First-principles data

| Formula | Space group | Case | Method | Surface energy [J/m²] |
|---|---|---|---|---|
| AlCo8 | I4/mmm | (0 0 1) face, slab thickness = 3.5 Å | EAM (force field) | 2.00 |